{"compound": "GaAl3N2Sb2", "space_group": "P3m1, trigonal", "method": "r²SCAN+SOC", "volume per atom [Å3/atom]": 18.0}
{"compound": "Bi3Sb3WO12", "space_group": "R3, rhombohedral", "method": "GGA-PBEsol", "average electron effective mass [m_0]": 0.88}
{"compound": "Hf2Ru6C", "space_group": "Fm-3m, cubic", "method": "AM05", "DOS near E_F (about ±0.2 eV) [states/eV per atom]": 1.037}
{"compound": "Zn4CdS3Te2", "space_group": "P1", "method": "PBEsol+D3(BJ)", "remark": "doubtful: it includes the strain energy of another functional's geometry", "ΔH_f [eV per atom]": -0.58}